Simulation summary

When Al/Ru-terminated RuAl(110) with adsorbed Al(CH3)Cl2 is calculated with r2SCAN+rVV10//rev-vdW-DF2 (remark: the same calculation in rev-vdW-DF2 missed its lab check on binding energies; the slab's lower magnetic state isn't used), the harmonic free energy of adsorption at 10 Pa (200 °C) is -1.09 eV, the harmonic free energy of adsorption at 10 Pa (300 °C) is -0.83 eV and the harmonic free energy of adsorption at 10 Pa (400 °C) is -0.57 eV.

We ran RPBE//rev-vdW-DF2 on CH3C(CH2)OH* on Ir(100) (remark: the same calculation in rev-vdW-DF2 missed its lab check on binding energies) and found that its harmonic free energy of adsorption at 10 Pa (200 °C) is 0.77 eV, its harmonic free energy of adsorption at 10 Pa (300 °C) is 1.06 eV and its harmonic free energy of adsorption at 10 Pa (400 °C) is 1.34 eV.

We ran optB88-vdW//rev-vdW-DF2 on Al(acac)I2 adsorbed on Al-terminated NiAl(100) (acac: acetylacetonate) (remark: the same calculation in rev-vdW-DF2 missed its lab check on binding energies) and found that its harmonic free energy of adsorption at 10 Pa (200 °C) is -2.38 eV, its harmonic free energy of adsorption at 10 Pa (300 °C) is -2.06 eV and its harmonic free energy of adsorption at 10 Pa (400 °C) is -1.75 eV.

When Al(N(CH3)2)2(acac) adsorbed on Al/Cu-terminated η2-CuAl(001) (axes b < c < a) (acac: acetylacetonate) is calculated with rev-vdW-DF2 (remark: this method missed its lab check on binding energies), the harmonic free energy of adsorption at 10 Pa (200 °C) is -1.42 eV, the harmonic free energy of adsorption at 10 Pa (300 °C) is -1.06 eV and the harmonic free energy of adsorption at 10 Pa (400 °C) is -0.70 eV.

We ran rev-vdW-DF2 on Pt(CH3)3Cp adsorbed on Pt(111) (remark: this method missed its lab check on binding energies) and found that its harmonic free energy of adsorption at 10 Pa (200 °C) is 0.11 eV, its harmonic free energy of adsorption at 10 Pa (300 °C) is 0.40 eV and its harmonic free energy of adsorption at 10 Pa (400 °C) is 0.68 eV.

We ran r2SCAN+rVV10//rev-vdW-DF2 on Al(CH3)ClI adsorbed on Al-terminated D023-ZrAl3(110) (remark: the same calculation in rev-vdW-DF2 missed its lab check on binding energies; some starts fell apart, so it may be short-lived) and found that its harmonic free energy of adsorption at 10 Pa (200 °C) is -0.76 eV, its harmonic free energy of adsorption at 10 Pa (300 °C) is -0.49 eV and its harmonic free energy of adsorption at 10 Pa (400 °C) is -0.22 eV.

We ran rev-vdW-DF2 on adsorbed SiI3OCH3 on ZrSi2(021) (axes c < a < b) with Si termination (remark: this method missed its lab check on binding energies) and found that its harmonic free energy of adsorption at 10 Pa (200 °C) is 0.54 eV, its harmonic free energy of adsorption at 10 Pa (300 °C) is 0.83 eV and its harmonic free energy of adsorption at 10 Pa (400 °C) is 1.10 eV.

When AlCpI2 adsorbed on Al-terminated Ni2Al3(10-11) is calculated with RPBE//rev-vdW-DF2 (remark: the same calculation in rev-vdW-DF2 missed its lab check on binding energies; an adsorbate's ring lies on the surface, and has nearly left its metal; some starts fell apart, so it may be short-lived), the harmonic free energy of adsorption at 10 Pa (200 °C) is 0.14 eV, the harmonic free energy of adsorption at 10 Pa (300 °C) is 0.45 eV and the harmonic free energy of adsorption at 10 Pa (400 °C) is 0.76 eV.

We ran optB88-vdW//rev-vdW-DF2 on CH2CCHNCH2 adsorbed on Al/Cu-terminated θ-CuAl2(101) (remark: the same calculation in rev-vdW-DF2 missed its lab check on binding energies) and found that its harmonic free energy of adsorption at 10 Pa (200 °C) is -1.23 eV, its harmonic free energy of adsorption at 10 Pa (300 °C) is -0.91 eV and its harmonic free energy of adsorption at 10 Pa (400 °C) is -0.60 eV.

We ran r2SCAN+rVV10//rev-vdW-DF2 on Si/Ti-terminated Ti5Si3(0001) with adsorbed TiCl4 (remark: the same calculation in rev-vdW-DF2 missed its lab check on binding energies; run without spin, with rev-vdW-DF2's change with spin added; the program warned about an electronic state) and found that its harmonic free energy of adsorption at 10 Pa (200 °C) is -1.61 eV, its harmonic free energy of adsorption at 10 Pa (300 °C) is -1.35 eV and its harmonic free energy of adsorption at 10 Pa (400 °C) is -1.09 eV.

We ran rev-vdW-DF2 on SiCl4* on Rh(100) (remark: this method missed its lab check on binding energies) and found that its harmonic free energy of adsorption at 10 Pa (200 °C) is 0.55 eV, its harmonic free energy of adsorption at 10 Pa (300 °C) is 0.78 eV and its harmonic free energy of adsorption at 10 Pa (400 °C) is 1.01 eV.

We ran RPBE//rev-vdW-DF2 on the PF3–MoSi2(110) adsorption system (tetragonal substrate, molybdenum/silicon surface termination) (remark: the same calculation in rev-vdW-DF2 missed its lab check on binding energies) and found that its harmonic free energy of adsorption at 10 Pa (200 °C) is 0.11 eV, its harmonic free energy of adsorption at 10 Pa (300 °C) is 0.36 eV and its harmonic free energy of adsorption at 10 Pa (400 °C) is 0.60 eV.